| Compound | Space group | Method | Directional harmonic mean hole mass ⟨1/m_h*⟩⁻¹ [mₑ] |
|---|---|---|---|
| Li4HfS4 | No. 121 | OFR2 | 1.521 |
| MgGeF4 | No. 38 | r²SCAN | 2.189 |